Calculated properties

Calculations on Mg incorporated on the Al sublattice complexed with Mg incorporated on the Al sublattice in alpha-Al2O3 (charge state -1, total spin 1/2, approximate point group C1) with r2SCAN on HSE06 geometries yield an integrated spin density summed over all Al sites of -0.01 electrons, an integrated spin density summed over all Mg sites of 0.00 electrons and an integrated spin density summed over all O sites of 1.01 electrons.

Calculations on Li incorporated on the Al sublattice complexed with C incorporated on the N sublattice in 2H-AlN (q = 0, S = 1/2, approximate Cs symmetry) with DD-PBE0 on HSE06 geometries (remark: this charge is never the stable one) yield an integrated spin density summed over all Al sites of 0.15 electrons, an integrated spin density summed over all C sites of 0.59 electrons, an integrated spin density summed over all Li sites of 0.00 electrons and an integrated spin density summed over all N sites of 0.26 electrons.